DFT results

compound	space group	system	theory	remark	density of states within about 0.4 eV of the Fermi energy [states/eV per atom]
Al₄CuNi₃	Pmmm, #47	Au-on-Cu substitution, sublattice concentration 1/4	HSE06	-	0.246
Nb₅Te₄	I4/m, #87	As-on-Nb substitution (7-fold site), sublattice concentration 1/15	HSE06	doubtful: the cells may differ in a second way, such as a distortion that only some of them made, so their differences needn't come from the stated change	0.350
In₅MgSe₈	I4̄m2, #119	neutral N interstitial, 28 atoms per supercell	PBEsol	doubtful: it relaxed to a cell whose proportions differ from the given one's by over 8%	0.136
CuI₃	P1̄, #2	neutral Cu monovacancy, 32 atoms per supercell	PBEsol	-	0.592